Calculated properties

crystal & symmetry & case & method & remark & result \\
\hline
TaSi2 & P6222 & free-standing 0.97 nm diameter [10-10] nanowire, 42 atoms per repeat, as Ta14Si28 & PBEsol on rescaled r2SCAN geometries & partly reconstructed from the ideal cut & density of states at the Fermi level 0.480 states/(eV atom) \\
cubic TaC & Fm-3m & unsupported (111) film with a thickness of 1.16 nm, made, 9-layer slab, Ta-terminated on both sides & r²SCAN & - & density of states at the Fermi level 0.355 states/(eV atom) \\
orthorhombic TiSi2 & Fddd & random distribution of Ni on the Ti sublattice, c = 11.9/100 per lattice site, or 36% relative to Ti sites only & r2SCAN on PBEsol geometries & - & density of states at the Fermi level 0.36 states/(eV atom) \\
cubic RhAl & Pm-3m & free-standing [110] nanowire (d = 1.2 nm), 36-atom Al18Rh18 repeat unit & r²SCAN & magnetic here, unlike the bulk, perhaps spuriously; another spin state competes & density of states at the Fermi level 0.471 states/(eV atom) \\
tetragonal CuAl2 & I4/mcm & random distribution of Ni on the Cu sublattice, c = 24.8/100 per lattice site, or 74% relative to Cu sites only & PBEsol & - & density of states at the Fermi level 0.40 states/(eV atom) \\
cubic Ni3Al & Pm-3m & random distribution of Al on the Ni sublattice, starting from ferromagnetic order, with defects on 8% of nickel positions, or 5.8 out of 100 sites in the crystal & LDA on PBEsol geometries & any ferromagnetism of this host is weak, and may not be real & density of states at the Fermi level 0.71 states/(eV atom) \\
hexagonal TaN & P-6m2 & unsupported (0001) film with a thickness of 1.3 nm, made, 9 atomic layers, Ta-terminated on both sides, ordered H adlayer of 6.7 atoms/nm² on the top surface & PBEsol + non-self-consistent spin-orbit coupling on rescaled r2SCAN geometries & a slightly lower magnetic state may exist & density of states at the Fermi energy per conductor atom 0.216 states/(eV atom) \\
trigonal Pt2Al3 & P-3m1 & unsupported (01-12) film with a thickness of 0.85 nm, made, 12-layer slab & PBEsol on rescaled r2SCAN geometries & - & density of states at the Fermi level 0.368 states/(eV atom) \\
MoSi2 & I4/mmm & randomly placed Mo atoms on Si sites, 12.2 per 100 lattice sites, or 18% of the Si sites, begun with parallel moments & r2SCAN on PBEsol geometries & run without spin, though such a defect may be magnetic; a cell changed shape, which a film might not allow; this functional tends to overestimate metals' moments; relaxed without spin & density of states at the Fermi level 0.33 states/(eV atom) \\
Ir & Fm-3m & randomly placed Ag atoms on Ir sites, 5.8 per 100 lattice sites & r2SCAN on PBEsol geometries & - & density of states at the Fermi level 0.88 states/(eV atom) \\
Al2Sc & Fd-3m & free-standing 0.69 nm thick (100) film, 7 atomic layers, both faces Al-terminated & r²SCAN & the relaxation wasn't fully converged; magnetic here, unlike the bulk, perhaps spuriously; functionals differ widely on its moments & density of states at the Fermi level 0.615 states/(eV atom) \\
cubic Ta & Im-3m & random distribution of Zn on the Ta sublattice, 3.0 defects per 100 lattice sites & LDA on PBEsol geometries & - & density of states at the Fermi level 1.2 states/(eV atom) \\
cubic PtAl2 & Fm-3m & unsupported (110) film with a thickness of 2.92 nm, made, 14-layer slab & PBEsol + non-self-consistent spin-orbit coupling on rescaled r2SCAN geometries & - & density of states at the Fermi level 0.391 states/(eV atom) \\
hexagonal Sc2Al & P63/mmc & random distribution of Al on the Sc sublattice, c = 5.9/100 per lattice site, or 9% relative to Sc sites only & LDA on PBEsol geometries & - & density of states at the Fermi level 1.0 states/(eV atom) \\
hexagonal Ti & P63/mmc & free-standing [0001] nanowire (d = 0.44 nm), 4-atom repeat unit & RPBE on rescaled r2SCAN geometries & a lower magnetic state may have been missed; another spin state competes & density of states at the Fermi level 0.843 states/(eV atom) \\
OsSi & Pm-3m & free-standing 2.97 nm thick (111) film, 35 atomic layers, both faces Si-terminated & RPBE on rescaled r2SCAN geometries & - & density of states at the Fermi level 0.187 states/(eV atom) \\
tetragonal Pt2Si & I4/mmm & unsupported (112) film with a thickness of 1.43 nm, made, 7-layer slab & RPBE on rescaled r2SCAN geometries & - & density of states at the Fermi level 0.341 states/(eV atom) \\
amorphous solid W48N12O40 & - & melt-and-quench method & PBEsol & a learned potential made the glass & density of states at the Fermi level 0.35 states/(eV atom) \\
Cu2Al3 & P-3m1 & free-standing 1.43 nm thick (11-20) film, 7 atomic layers & PBEsol on rescaled r2SCAN geometries & - & density of states at the Fermi level 0.257 states/(eV atom) \\
cubic Al3Sc & Pm-3m & unsupported (110) film with a thickness of 1.3 nm, made, 9 atomic layers, Al-terminated on both sides, ordered Cl adlayer of 4.2 atoms/nm² on the top surface & PBEsol on rescaled r2SCAN geometries & - & density of states at the Fermi energy per conductor atom 0.429 states/(eV atom) \\
orthorhombic ScSi & Cmcm & site-exchange disorder, long-range atomic order 0.75, ordered limit 1, random limit 0 & LDA on PBEsol geometries & the lattice partly rebuilt itself on relaxing; a cell changed shape, which a film might not allow; not fully relaxed & density of states at the Fermi level 0.67 states/(eV atom); per-atom energy increase over the pristine crystal 0.287 eV/atom \\
Al & Fm-3m & randomly placed As atoms on Al sites, 2.9 per 100 lattice sites & PBEsol & - & density of states at the Fermi level 0.41 states/(eV atom) \\
amorphous solid Co50W50 & - & MQ structure, ferromagnetic initial magnetization & r2SCAN on PBEsol geometries & this functional tends to overestimate metals' moments; a learned potential made the glass & density of states at the Fermi level 0.85 states/(eV atom) \\
tetragonal W2N & I41/amd & unsupported (101) film with a thickness of 0.75 nm, made, 12-atomic-layer slab, W-terminated on both sides, each cut 0.94 Å above the next N/W layer & PBEsol on rescaled r2SCAN geometries & functionals differ widely on its moments & density of states at the Fermi level 0.567 states/(eV atom) \\
cubic CoSi & P213 & unsupported (100) film with a thickness of 1.75 nm, made, 32 atomic layers, both surfaces ending in Co/Si, truncated 0.87 Å above the next Co/Si layer, ordered top-side N adsorbate layer, 5.2 × 10¹⁴ atoms/cm² & RPBE on rescaled r2SCAN geometries & functionals differ widely on its moments & density of states at the Fermi energy per conductor atom 0.375 states/(eV atom) \\
cubic RuAl & Pm-3m & random distribution of Re on the Al sublattice, c = 11.8/100 per lattice site, or 24% relative to Al sites only & LDA on PBEsol geometries & - & density of states at the Fermi level 0.41 states/(eV atom) \\
ZrN & Fm-3m & free-standing 1.13 nm thick (110) film, 7 atomic layers & r²SCAN & magnetic here, unlike the bulk, perhaps spuriously & density of states at the Fermi level 0.387 states/(eV atom) \\
tetragonal Al3Zr & I4/mmm & free-standing [100] nanowire (d = 0.62 nm), D0₂₃ structure, 7 atoms per repeat unit, composition Al5Zr2 & PBEsol on rescaled r2SCAN geometries & - & density of states at the Fermi level 0.761 states/(eV atom) \\
W & Im-3m & randomly placed Ag atoms on W sites, 12.0 per 100 lattice sites & PBEsol & - & density of states at the Fermi level 0.54 states/(eV atom) \\
PtAl & P213 & free-standing 2.1 nm diameter [100] nanowire, 116 atoms per repeat, as Al58Pt58 & RPBE on rescaled r2SCAN geometries & - & density of states at the Fermi level 0.361 states/(eV atom) \\
tetragonal Al3Hf & I4/mmm & unsupported (112) film with a thickness of 0.47 nm, made, Al3Ti-type (D0₂₂), slab of 2 atomic layers & r²SCAN & - & density of states at the Fermi level 0.241 states/(eV atom) \\